Task: estimate the LDA result for SrCaAuP (F-43m).
Answer: lowest ω_opt(Γ) (< 0 if imaginary) 80.25 cm-1

Task: estimate the PET-OMAD-S (machine-learned potential) result for Lu₁₀CuAu (I4/mmm) (+2.4% [001] uniaxial strain).
Answer: lowest ω_opt(Γ) (< 0 if imaginary) 43.77 cm-1

Q: What does r²SCAN give for LaFeGe₃ (I4mm)?
A: The lowest ω_opt(Γ) (< 0 if imaginary) is 99.05 cm-1.

Q: What does PBEsol give for ZnIn₂S₂Se₂ (P1) (under an applied pressure of 6 GPa)?
A: The lowest ω_opt(Γ) (< 0 if imaginary) is 68.90 cm-1.